First-principles data

When a surface O atom (bonded to H and Si, and to Sr of the adsorbate; 0.4 Å below the adsorbate-free surface's top heavy atom) beside intact adsorbed Sr(C5Me5)2 on α-cristobalite SiO2(101) with 4.9 single silanols per nm² (coverage 0.61 per nm²) is calculated with r²SCAN ΔSCF on r²SCAN+rVV10 geometries (remark: its lab check passed, but had no case like this; at best metastable, as a reacted form is lower), the O 1s core-level binding energy (CLBE, from the surface's pre-adsorption vacuum level, aligned to one measured peak) is 537.26 eV, the O 1s binding energy shift relative to the substrate peak is -0.71 eV, the O 1s BE shift from the substrate line (initial-state part only) is -0.27 eV and the final-state contribution to the O 1s core-level shift relative to the substrate peak is -0.44 eV.
When a surface O atom (bonded to Zr, and to Zr of the adsorbate; 0.6 Å above the adsorbate-free surface's top heavy atom) beside the adsorbed product of the step O-H* + O-Zr(NMe2)3* → (O)2Zr(NMe2)2* + HNMe2 (earlier: Zr(NMe2)4 binds at O-H and loses NMe2 as HNMe2) on monoclinic ZrO2(-111) hydroxylated to 4.5 bridged OH groups/nm² (areal coverage of 0.75 per square nanometer) is calculated with r²SCAN ΔSCF on r²SCAN+rVV10 geometries (remark: its lab check passed, but had no case like this; the product may have lower forms), the O 1s core-level binding energy (CLBE, from the surface's pre-adsorption vacuum level, aligned to one measured peak) is 533.62 eV, the O 1s binding energy shift relative to the substrate peak is -1.04 eV, the O 1s BE shift from the substrate line (initial-state part only) is -1.03 eV and the final-state contribution to the O 1s core-level shift relative to the substrate peak is -0.01 eV.
When an O atom (bonded to H and C, and to Hf of the surface; accepting an H bond from N, donating an H bond to O) of intact adsorbed EtOH on monoclinic HfO2(001) after amination, with bridge-bonded NH2 at 3.8 nm⁻² and bridge-bonded OH at 3.8 nm⁻² (areal coverage of 0.95 per square nanometer) is calculated with HSE06 ΔSCF on r²SCAN+rVV10 geometries (remark: its lab check passed, but had no case like this; the surface is metastable, as it has a lower form), the O 1s core-level binding energy (CLBE, from the surface's pre-adsorption vacuum level, aligned to one measured peak) is 537.95 eV and the O 1s binding energy shift relative to the substrate peak is 3.26 eV.